With PBEsol + non-self-consistent spin-orbit coupling on rescaled r²SCAN geometries, we obtain for an unsupported 1.88-nm-thick nanosheet with (112) faces, made of Al3 Hf1 (space group I4/mmm) (D0₂₂ structure, 8 atomic layers, 300 K, current along [11̄0]) (remark: not checked against measurements) a ballistic conductance per unit width at E − EF = -0.2 eV of 7.39 G₀/nm, a ballistic conductance per unit width at E − EF = -0.1 eV of 6.60 G₀/nm, a ballistic conductance per unit width at E − EF = +0.1 eV of 6.83 G₀/nm and a ballistic conductance per unit width at E − EF = +0.2 eV of 6.45 G₀/nm.
Calculations on an unsupported 3.08-nm-thick nanosheet with (111) faces, made of Rh (space group Fm3̄m) (14 atomic planes, ordered array of 8 H adatoms per nm² on the upper surface, at 300 K, current flow in the [101̄] direction) with RPBE on rescaled r²SCAN geometries (remark: not checked against measurements; functionals differ widely on its moments) yield a ballistic conductance per unit width at E − EF = -0.2 eV of 67.8 G₀/nm, a ballistic conductance per unit width at E − EF = -0.1 eV of 67.2 G₀/nm, a ballistic conductance per unit width at E − EF = +0.1 eV of 65.1 G₀/nm and a ballistic conductance per unit width at E − EF = +0.2 eV of 65.6 G₀/nm.
With RPBE on rescaled r²SCAN geometries, we obtain for an unsupported 0.57-nm-thick nanosheet with (001) faces, made of P1 Ta1 (space group I4₁md) (non-symmetric slab, 4 layers of atoms, tantalum-terminated upper face decorated with ordered hydrogen adatoms (9 nm⁻²), at 300 K, current parallel to the more resistive <100> axis in the film plane) (remark: not checked against measurements; the relaxation wasn't fully converged; functionals differ widely on its moments; another spin state competes) a ballistic electrical conductance per unit transverse length of 3.30 G₀/nm, a ballistic conductance per unit area of 0.445 ×10¹⁵ S/m², a per-area ballistic conductance ratio (G/A)/(G/A)_bulk of 8.83, a conductivity relative to bulk at the same constant relaxation time of 4.86 and a G_bal/G_bal,clean along the same crystal direction of 0.667.
With RPBE on rescaled r²SCAN geometries, we obtain for an unsupported 0.67-nm-thick nanosheet with (100) faces, made of Nb1 P1 (space group I4₁md) (4 atomic planes, ordered array of 2.6 Cl adatoms per nm² on the upper surface, at 300 K, current flow in the [001] direction) (remark: not checked against measurements) a ballistic conductance per unit width at E − EF = -0.2 eV of 1.01 G₀/nm, a ballistic conductance per unit width at E − EF = -0.1 eV of 1.71 G₀/nm, a ballistic conductance per unit width at E − EF = +0.1 eV of 1.82 G₀/nm and a ballistic conductance per unit width at E − EF = +0.2 eV of 1.52 G₀/nm.
Calculations on an unsupported 3.09-nm-thick nanosheet with (100) faces, made of Os1 Si1 (space group Pm3̄m) (21-atomic-layer slab, Si termination on both surfaces, 300 K, current ∥ [010]) with PBEsol + non-self-consistent spin-orbit coupling on rescaled r²SCAN geometries (remark: not checked against measurements; functionals differ widely on its moments; run without spin, though it may be magnetic) yield a ballistic electrical conductance per unit transverse length of 19.1 G₀/nm, a ballistic conductance per unit area of 0.479 ×10¹⁵ S/m², a per-area ballistic conductance ratio (G/A)/(G/A)_bulk of 1.35 and a conductivity relative to bulk at the same constant relaxation time of 0.807.
With RPBE on rescaled r²SCAN geometries, we obtain for a free-standing 1.11 nm thick (110) film of TaC (space group Fm-3m) (7 atomic layers, 300 K, current along [1-10]) (remark: not checked against measurements) a ballistic conductance per unit width at E − EF = -0.2 eV of 8.73 G₀/nm, a ballistic conductance per unit width at E − EF = -0.1 eV of 8.42 G₀/nm, a ballistic conductance per unit width at E − EF = +0.1 eV of 9.13 G₀/nm and a ballistic conductance per unit width at E − EF = +0.2 eV of 9.03 G₀/nm.
With PBEsol + non-self-consistent spin-orbit coupling on rescaled r²SCAN geometries, we obtain for an unsupported 1.42-nm-thick nanosheet with (001) faces, made of Al3 Os2 (space group I4/mmm) (10-atomic-layer slab, both surfaces Al-terminated, unrelaxed spacing of 1.26 Å to the subsurface Os layer, T = 300 K, transport along [010]) (remark: not checked against measurements) a ballistic conductance per unit width at E − EF = -0.2 eV of 13.9 G₀/nm, a ballistic conductance per unit width at E − EF = -0.1 eV of 11.1 G₀/nm, a ballistic conductance per unit width at E − EF = +0.1 eV of 8.67 G₀/nm and a ballistic conductance per unit width at E − EF = +0.2 eV of 7.75 G₀/nm.
Calculations on an unsupported 0.42-nm-thick nanosheet with (110) faces, made of Al2 Au1 (space group Fm3̄m) (2 atomic layers thick, [001] transport direction, T = 300 K) with r2SCAN (remark: not checked against measurements) yield a ballistic electrical conductance per unit transverse length of 3.63 G₀/nm, a ballistic conductance per unit area of 0.662 ×10¹⁵ S/m², a per-area ballistic conductance ratio (G/A)/(G/A)_bulk of 0.903 and a conductivity relative to bulk at the same constant relaxation time of 0.774.
With PBEsol on rescaled r²SCAN geometries, we obtain for an unsupported 0.67-nm-thick nanosheet with (0001) faces, made of Re (space group P6₃/mmc) (3 atomic layers thick, [11̄00] transport direction, T = 300 K) (remark: not checked against measurements) a ballistic conductance per unit width at E − EF = -0.2 eV of 14.4 G₀/nm, a ballistic conductance per unit width at E − EF = -0.1 eV of 15.4 G₀/nm, a ballistic conductance per unit width at E − EF = +0.1 eV of 14.7 G₀/nm and a ballistic conductance per unit width at E − EF = +0.2 eV of 13.4 G₀/nm.
With RPBE on rescaled r²SCAN geometries, we obtain for an unsupported 0.41-nm-thick nanosheet with (100) faces, made of Si1 Ta2 (space group I4/mcm) (4-atomic-layer slab, Si termination on both surfaces, 300 K, current ∥ [001]) (remark: not checked against measurements) a ballistic electrical conductance per unit transverse length of 4.56 G₀/nm, a ballistic conductance per unit area of 0.852 ×10¹⁵ S/m², a per-area ballistic conductance ratio (G/A)/(G/A)_bulk of 1.72 and a conductivity relative to bulk at the same constant relaxation time of 1.91.
Calculations on an unsupported 0.93-nm-thick nanosheet with (010) faces, made of Rh1 Si1 (space group Pnma) (6 atomic layers thick, [100] transport direction, T = 300 K) with r2SCAN (remark: not checked against measurements) yield a ballistic conductance per unit width at E − EF = -0.2 eV of 2.72 G₀/nm, a ballistic conductance per unit width at E − EF = -0.1 eV of 2.82 G₀/nm, a ballistic conductance per unit width at E − EF = +0.1 eV of 3.25 G₀/nm and a ballistic conductance per unit width at E − EF = +0.2 eV of 3.52 G₀/nm.
With PBEsol, we obtain for a free-standing 1.84 nm thick (110) film of Co (space group Fm-3m) (15 atomic layers, 300 K, current along [001]) (remark: not checked against measurements; a lower magnetic state may have been missed) a ballistic conductance per unit width at E − EF = -0.2 eV of 30.2 G₀/nm, a ballistic conductance per unit width at E − EF = -0.1 eV of 32.0 G₀/nm, a ballistic conductance per unit width at E − EF = +0.1 eV of 33.2 G₀/nm and a ballistic conductance per unit width at E − EF = +0.2 eV of 33.3 G₀/nm.
With RPBE on rescaled r²SCAN geometries, we obtain for an unsupported 1.07-nm-thick nanosheet with (112̄0) faces, made of Al3 Ir1 (space group P6₃/mmc) (5 atomic layers thick, [11̄00] transport direction, T = 300 K) (remark: not checked against measurements) a ballistic electrical conductance per unit transverse length of 6.00 G₀/nm, a ballistic conductance per unit area of 0.431 ×10¹⁵ S/m², a per-area ballistic conductance ratio (G/A)/(G/A)_bulk of 1.69 and a conductivity relative to bulk at the same constant relaxation time of 1.63.
With PBEsol on rescaled r²SCAN geometries, we obtain for an unsupported 1.17-nm-thick nanosheet with (101̄0) faces, made of Al3 Pd2 (space group P3̄m1) (10-atomic-layer slab, Al termination on both surfaces, 300 K, current ∥ [12̄10]) (remark: not checked against measurements) a ballistic electrical conductance per unit transverse length of 7.01 G₀/nm, a ballistic conductance per unit area of 0.465 ×10¹⁵ S/m², a per-area ballistic conductance ratio (G/A)/(G/A)_bulk of 0.834 and a conductivity relative to bulk at the same constant relaxation time of 0.727.
Calculations on an unsupported 1.44-nm-thick nanosheet with (110) faces, made of Ru1 Si1 (space group Pm3̄m) (7 atomic layers thick, [001] transport direction, T = 300 K) with PBEsol + non-self-consistent spin-orbit coupling on rescaled r²SCAN geometries (remark: not checked against measurements) yield a ballistic conductance per unit width at E − EF = -0.2 eV of 13.2 G₀/nm, a ballistic conductance per unit width at E − EF = -0.1 eV of 13.3 G₀/nm, a ballistic conductance per unit width at E − EF = +0.1 eV of 12.0 G₀/nm and a ballistic conductance per unit width at E − EF = +0.2 eV of 11.7 G₀/nm.
With RPBE on rescaled r²SCAN geometries, we obtain for an unsupported 1.14-nm-thick nanosheet with (110) faces, made of Cu (space group Fm3̄m) (9 atomic planes, ordered array of 5.5 O adatoms per nm² on the upper surface, at 300 K, current flow in the [11̄0] direction) (remark: not checked against measurements) a ballistic conductance per unit width at E − EF = -0.2 eV of 8.09 G₀/nm, a ballistic conductance per unit width at E − EF = -0.1 eV of 8.80 G₀/nm, a ballistic conductance per unit width at E − EF = +0.1 eV of 10.1 G₀/nm and a ballistic conductance per unit width at E − EF = +0.2 eV of 10.3 G₀/nm.